crystal  system  functional  remark  orders of magnitude by which uptake on Ru(0001) is faster than on SiOCH at 150 °C  orders of magnitude by which uptake on Ru(0001) is faster than on SiOCH at 250 °C  orders of magnitude by which uptake on Ru(0001) is faster than on SiOCH at 350 °C
bare Ru(0001) surface versus a methylated amorphous SiO₂ surface used to model SiOCH, with 2.8 Si-CH₃ and 1.4 OH per nm²  initial uptake of bis(cyclopentadienyl)cobalt with no inhibitor, precursor at 10 Pa  transition-state theory on r2SCAN+rVV10 (no better than guessing on published processes)  this method missed its lab check on sticking probabilities; first steps on ideal surfaces, not a film's selectivity; one patch of a glass that a learned potential made; the slab may have a lower form; this approach missed its lab check on selectivity; uptake on Ru(0001) may be too high  11.0  9.7  8.8